Calculated properties

We ran DD-r2SCANH on ramsdellite TiO₂ (+3% uniaxial deformation along [010], cell otherwise fixed) and found that its computed E_g^dir is 4.514 eV. Experimentally, unstrained TiO2 (anatase, I41/amd) has a smallest direct gap of 3.5 eV. When La₂Rh₄PtBi₃ (P4̄m2, No. 115) is calculated with HSE06 hybrid DFT, the lowest ω_opt(Γ) (< 0 if imaginary) is 36.56 1/cm. We ran r2SCAN meta-GGA on LiZn₄As₃ (R3̄m, No. 166) and found that its volume per atom is 19 A^3/atom. We ran SCAN on TiSn (I4/mmm, No. 139) and found that its density of states within about 0.2 eV of the Fermi energy is 0.916 states/eV per atom and its avg. Fermi velocity v_F is 3.378 10⁵ m/s. When Ca5S4Se (C2/m) (+2.25% shear strain between [001] and [010]) is calculated with DFT (PBEsol), the hole effective mass (harmonic mean over directions) is 0.487 m_0, the E_strained − E_unstrained is 1.748 meV atom⁻¹ and the shear component of the stress tensor is 1.082 GPa. When Pb₃HgTe₄ (P1, No. 1) is calculated with r2SCAN meta-GGA, the volume per atom is 35 A^3/atom. When Hf4SnS6Se4 (P3m1) (at 0.5 GPa) is calculated with B1WC, the computed VBM–CBM gap is 1.3 eV. We ran r2SCAN meta-GGA on B2 PdIn (under biaxial strain of +1.5% in the (111) plane) and found that its computed VBM–CBM gap is 0.0 eV. In experiments on unstrained PdIn (B2, Pm-3m), the band gap is 0 eV (a metal, no gap). We ran DFT (PBEsol) on CeInOSe₂ (P4/nmm, No. 129) and found that its formation energy from the elements is -1.8 eV per atom. When Pd₅AuSn₃ (P6₃/mcm, No. 193) (under 7.5 GPa pressure) is calculated with DFT-LDA, the computed VBM–CBM gap is 0.0 eV. We ran DFT (PBEsol) on Ca₄Ni₄Pb (C2/m, No. 12) and found that its formation energy from the elements is -0.2 eV per atom. When YScO₄ (Cm, No. 8) (under biaxial strain of -0.5% in the (001) plane) is calculated with HSE06 hybrid DFT, the computed E_g^dir is 5.612 eV, the hole effective mass (harmonic mean over directions) is 1.907 m_0, the E_strained − E_unstrained is 0.596 meV atom⁻¹ and the mean in-plane stress σ_∥ (positive = tensile) is -1.422 GPa. When K₂PbHfSe₄ (P2/m, No. 10) is calculated with DFT (PBEsol), the computed E_g^dir is 0.560 eV. We ran HSE06+D3 on CH4N2Se (P-421m) and found that its computed E_g^dir is 4.699 eV. We ran r2SCAN+D3(BJ) on ScSb₃S₂Se₂Te₂ (Cm, No. 8) and found that its hole effective mass (harmonic mean over directions) is 0.317 m_0. We ran PET-OMat-S (machine-learned potential) on Ag6Cu3AlIn2 (C2/m) and found that its volume per atom is 17 A^3/atom. When Ag₂MnSiSe₄ (I4̄, No. 82) is calculated with r2SCAN meta-GGA, the formation energy from the elements is -0.5 eV per atom. When FePt₂Zn (Pmmm, No. 47) (parallel spins) is calculated with AM05, the density of states within about 0.4 eV of the Fermi energy is 0.620 states/eV per atom, the near-E_F spin polarization is -55.76 % and the largest local magnetic moment (spin contribution) is 3.003 μ_B. We ran B3LYP on Ga₄Al₃As₇ (R3, No. 146) (under 4 GPa pressure) (remark: doubtful: the result may owe much to the strain of another method's geometry) and found that its computed E_g^dir is 2.689 eV. We ran DFT (PBEsol) on NaMgSbCl6 (P312) (remark: without LO-TO splitting) and found that its maximum zone-center phonon frequency (no LO-TO splitting) is 288 1/cm. We ran MACE-MPA-0 (machine-learned potential) on Mg₅Hf₃ (I4/mmm, No. 139) (remark: without LO-TO splitting) and found that its maximum zone-center phonon frequency (no LO-TO splitting) is 248 1/cm. We ran r2SCAN meta-GGA on a sheet of TiSn3Se8 (+1.5% uniaxial strain in its plane, at right angles to a shortest lattice vector, other dimensions held) and found that its E_strained − E_unstrained is 1.846 meV atom⁻¹ and its uniaxial stress (tension positive) is 0.913 N/m. We ran r2SCAN meta-GGA on Cd2SbPO6 (Cmcm) and found that its computed E_g^dir is 3.250 eV. When Pb₂GeCl₆ (C2/m, No. 12) (in the Pb₂GeBr₆ lattice) is calculated with HSE06 hybrid DFT, the m_e* is 0.76 m_0. When Rh₈Cu (I4/mmm, No. 139) is calculated with GFN1-xTB (tight binding), the C44 is 54.28 GPa, the Poisson's ratio from the Hill-averaged bulk and shear moduli is 0.361, the isotropic aggregate V_P is 4.654 km/s, the polycrystalline shear wave velocity is 2.173 km/s and the elastic Debye temperature θ_D is 300.7 K. We ran r2SCAN meta-GGA on YCuSnS3 (P21/m) (-1.5% biaxial strain in the (001) plane) and found that its E_strained − E_unstrained is 2.724 meV atom⁻¹ and its mean in-plane stress σ_∥ (positive = tensile) is -1.349 GPa. We ran Stillinger-Weber (force field) on Cd₂Zn₂Hg₂S₃Se₃ (P1, No. 1) (P1 site ordering, fraction of unlike pairs = 75%) and found that its volume per atom is 25 A^3/atom. When SnZnS₂ (P3m1, No. 156) is calculated with PBEsol+D3(BJ), the volume per atom is 22 A^3/atom. We ran MACE-MPA-0 (machine-learned potential) on CsSnSb (P6₃mc, No. 186) and found that its formation energy from the elements is -0.3 eV per atom. When MgHgTe₂ (Pmn2₁, No. 31) is calculated with HSE06 hybrid DFT, the computed E_g^dir is 1.322 eV and the hole effective mass (harmonic mean over directions) is 0.424 m_0. When RuP (Immm, No. 71) is calculated with PET-MAD-S 1.6 (machine-learned potential), the bulk modulus K is 229 GPa. When MnCo4Pd (P3m1) is calculated with OFR2, the density of states within about 0.2 eV of the Fermi energy is 1.121 states/eV per atom, the near-E_F spin polarization is -23.25 % and the largest local magnetic moment (spin contribution) is 3.041 μ_B.